Simulation summary

compound & case & method & remark & shortest bond length Hf-O [Å] & longest bond length Hf-O [Å] & bond length Hf-O (to the adsorbate) [Å] \\
\hline
hydroxyl-covered monoclinic HfO2(-111) with OH densities of 2.3 nm⁻² (terminal) and 2.3 nm⁻² (bridging) & surface Hf atom (bonded to 6 O, and to O of the adsorbate; 1.5 Å below the adsorbate-free surface's top heavy atom) beside the adsorbed product of the step O-ZnEt* + H2O → O-Zn(OH)* + C2H6 (earlier: ZnEt2 binds at O-H and loses Et as C2H6), 0.76 nm⁻² coverage & r2SCAN+rVV10 & the product may have lower forms & 2.06 & 2.30 & 2.22 \\